DFT results

With RPBE-D3//r²SCAN+rVV10, we obtain for MeCHO adsorbed on β-Si3N4(0001) with 6.0 NH2 and 6.0 NH per nm² (coverage 0.67 per nm², reacted: C2H6NO (with NH2 from the surface, on Si)) (remark: not checked against measurements; other products may be lower) a reactive adsorption energy from the gas (negative if exothermic) of -0.90 eV. With RPBE-D3//r²SCAN+rVV10, we obtain for ClF3 adsorbed on Si(100)-(2×1), with one OH and one H on each dimer, and every OH on the same side of the row (coverage 0.85 per nm², reacted: split into Cl (on Si) and 3 × F (on Si), 3 Cl-F bonds opened) (remark: not checked against measurements; other products may be lower) a reactive adsorption energy from the gas (negative if exothermic) of -10.15 eV. Calculations on AlCl3 adsorbed on dried amorphous SiO2, with strained, exposed Si and 1.4 free OH per nm² (coverage 0.69 per nm², reacted: split into AlCl2 (on O) and Cl (on Si), 1 Al-Cl bond opened) with HSE06-D3//r²SCAN+rVV10 (remark: the same calculation in r2SCAN+rVV10 missed its lab check; one small patch, and a learned potential made the glass; counts from the monomer, though the vapour can be largely dimers; the surface is metastable, as it has a lower form; other products may be lower) yield a reactive adsorption energy from the gas (negative if exothermic) of -3.06 eV. With HSE06-D3//r²SCAN+rVV10, we obtain for SiMe3Cl adsorbed on hydroxylated monoclinic HfO2(-111), with 2.3 terminal OH and 2.3 bridging OH per nm² (coverage 0.76 per nm², reacted: split into SiC3H9 (on O) and Cl (on Hf), 1 Si-Cl bond opened) (remark: not checked against measurements; other products may be lower) a reactive adsorption energy from the gas (negative if exothermic) of -2.00 eV.